First-principles data

MnTe [I-4m2] / r2SCAN / largest spin moment on one atom: 4.475 μB [expt.: MnTe (NiAs type, P63/mmc): ordered moment 5 μB (for Mn)]
ordered Hg0.25Zn0.75Se [No. 38] / PBEsol / lowest optical phonon at the zone centre (negative if imaginary): 22.99 cm⁻¹ / mean lattice thermal conductivity at 300 K: 2.967 W/(m K) / mean lattice thermal conductivity at 300 K with a single isotope of each element: 3.027 W/(m K)
Pb5HgSe6 [No. 12] / HSE06 / electron effective mass: 0.18 m_e
Zr3CoZn2 [No. 123] / r2SCAN+rVV10 (remark: not the ground state; doubtful) / density of states within about 0.2 eV of the Fermi level: 0.558 states/eV per atom
YZr3 [No. 25] / PBEsol (remark: doubtful: the average over energy may be far from the value at the Fermi level itself, and can even change the other way) / density of states within about 0.2 eV of the Fermi level: 0.946 states/eV per atom / mean Fermi velocity: 2.659 10⁵ m/s
InHCl [No. 71], lattice fixed to that of InHBr / PBEsol / mean distance to the nearest neighbour: 2.100 Å / mean distance from the Cl site to its 9 nearest neighbours: 3.263 Å
HfNi4Au [No. 216] / vdW-DF-C09 / density of states within about 0.2 eV of the Fermi level: 0.635 states/eV per atom
C2GeSi7 [Imm2] / PBEsol / lowest optical phonon at the zone centre (negative if imaginary): 94.23 cm⁻¹
CdInAsS [No. 160] / HSE06 / theoretical smallest direct gap: 0.657 eV
Al7NAs6 [No. 160] / SOGGA (remark: doubtful: the gap is so narrow that the bands may be crossed or inverted) / theoretical smallest direct gap: 0.129 eV
CsLiCdS2 [No. 156] / PBEsol / elastic constant C13: 20.95 GPa / elastic constant C33: 70.15 GPa / elastic constant C44: 21.54 GPa / Poisson's ratio (Hill average): 0.268 / longitudinal speed of sound in a polycrystal: 3.837 km/s / transverse speed of sound in a polycrystal: 2.160 km/s
SeOF2 [No. 1], at 2 GPa / r2SCAN+D3(BJ) (remark: without LO-TO splitting) / highest zone-center phonon: 1006 cm-1
MgCu4P2 [No. 136] / PBEsol / elastic constant C33: 179.7 GPa / elastic constant C44: 53.31 GPa / Poisson's ratio (Hill average): 0.328 / longitudinal speed of sound in a polycrystal: 5.569 km/s / transverse speed of sound in a polycrystal: 2.815 km/s / elastic Debye temperature: 396.4 K
La2YScO8 [No. 8] / r2SCAN (remark: doubtful) / electron effective mass: 2.38 m_e
Lu4N2S2Se [No. 12] / PBEsol / formation energy: -1.91 eV/atom
ordered LiIn0.5Ga0.5Se2 [No. 82] / DD-r2SCANH / theoretical band gap: 3.42 eV
Fe2Ni3Cu [No. 123] / EAM (force field) / shear modulus (Hill average): 60.14 GPa / Young's modulus (Hill average): 157.7 GPa / elastic constant C11: 258.4 GPa / elastic constant C12: 41.13 GPa / elastic constant C13: 120.3 GPa / elastic constant C33: 173.4 GPa
In7PAs6 [R3m] / HSE06 / theoretical smallest direct gap: 0.474 eV / hole mass (harmonic mean over directions): 0.076 m_e
hcp Fe [P63/mmc], -0.75% biaxial strain in the (11-20) plane / HSE06 / density of states within about 0.2 eV of the Fermi level: 0.779 states/eV per atom / mean Fermi velocity: 5.453 10⁵ m/s / energy relative to the unstrained cell: 1.800 meV/atom / mean in-plane stress, positive in tension: -5.249 GPa
CuBi2VO6 [No. 12] / r2SCAN (remark: doubtful: a missing or small moment may come from starting with too little spin, or none; without LO-TO splitting) / highest zone-center phonon: 654 cm-1
TiSn2Se6 [No. 12], -3.6% [010] uniaxial strain / LDA / volume: 23.2 Å³/atom
SrSnV2O8 [No. 164] / r2SCAN (remark: without LO-TO splitting) / highest zone-center phonon: 983 cm-1
ScGe [No. 11] / LDA (VWN) / density of states within about 0.4 eV of the Fermi level: 0.537 states/eV per atom
BaAl2ZrO6 [No. 164], lattice fixed to that of PbAl2ZrO6 / HSE06 / theoretical smallest direct gap: 3.853 eV